[r2SCAN+rVV10] Nb2Sn2C (R-3m), (0001) surface plane: workfunction = 5.11 eV
[r2SCAN+rVV10] HfZrO4 (P-4m2): mass per unit volume = 8.33 g/cc, E_compound − E_competing phases = 32 meV atom⁻¹, cohesive energy per atom = 7.81 eV/atom
[HSE06+D3] Cs6As2Se7 (P21/m): calculated band gap = 2.03 eV
[HSE06] Zn15Hf16RuO48 (P1): calculated E_gap with SO coupling = 3.31 eV, mass per unit volume = 8.37 g/cc, E_compound − E_competing phases = 83 meV atom⁻¹
[r²SCAN] NiAs-type CuSn (P63/mmc), (21-30) surface plane: workfunction = 4.38 eV
[r²SCAN] CoNi3Pd2 (C2/m): formation energy = 0.06 eV/atom
[r²SCAN] Pt3ZnSi5 (C2/c): formation energy = -0.51 eV/atom
[r²SCAN] Li6Nb2O7 (P-1), (2 1 2) surface plane: γ_surf = 0.86 J m⁻²
[r2SCAN+rVV10] half-Heusler LiMgSb: shear modulus = 10 GPa, modulus of elasticity = 28 GPa
[HSE06] ReBr3 (P21/m): calculated Eg (direct) = 1.53 eV, calculated E_gap with SO coupling = 1.51 eV
[r²SCAN] Mn4TiN5 (I4/m), neutral point defect V_N: total magnetic moment change ΔM upon vacancy formation = 0.16 μ_B
[r²SCAN] TlRh3O6 (Cmcm): shear modulus = 25 GPa, modulus of elasticity = 65 GPa
[r2SCAN+rVV10] Na4LiF5 (I4/m): mass per unit volume = 2.88 g/cc, E_compound − E_competing phases = 30 meV atom⁻¹, cohesive energy per atom = 4.05 eV/atom
[r²SCAN] Ag5MgBeAl5Te12 (C2), (1 1 -2) surface plane: γ_surf = 0.37 J m⁻²
[r²SCAN] Y10Hf13N24 (P-3m1): average surface energy of the equilibrium crystal shape = 1.04 J m⁻², fraction of the Wulff shape covered by the predominant {hkl} family = 68 %, flatness of the Wulff polyhedron = 3.94, elongation of the equilibrium morphology = 1, degree of sphericity of the equilibrium crystal habit = 0.66, 5 nm particle formation energy = -1.795 eV/atom
[HSE06] Na2Mo3Se4 (P-1): calculated Eg (direct) = 1.88 eV, calculated E_gap with SO coupling = 1.79 eV
[HSE06's gap, shifted by Allen-Heine-Cardona theory (r2SCAN) and a learned potential's expansion (of a structure that only it relaxed)] Li2CdSiSe4 (P-421m): Eg (300 K, r2SCAN phonons) = 2.60 eV
[r²SCAN] pyrochlore Sc2Ge2O7: r2SCAN high-frequency relative permittivity = 4.40
[r²SCAN] B2TeO6 (R-3): calculated Eg (direct) = 4.28 eV
[r²SCAN] VMnB8 (P21212) (remark: the magnetic order is undecided): net magnetization = 0.01 Bohr magnetons per atom
[r2SCAN+rVV10] SnGeAsTe (P4/mmm): cell volume per atom = 25.0 Å³/atom
[r²SCAN] SrNdAlGeO6 (C2/c), (112) surface: γ_surf = 1.51 J m⁻²
[the study of adsorption in HSE06 (starting from r2SCAN's structures)] ZnSc2Se4 spinel, (1 1 1) surface plane, slab: large: E_ads of CO (HSE06) = -0.67 eV
[HSE06+D3] Ag2GeTe2S (Cmc21): formation energy = -0.09 eV/atom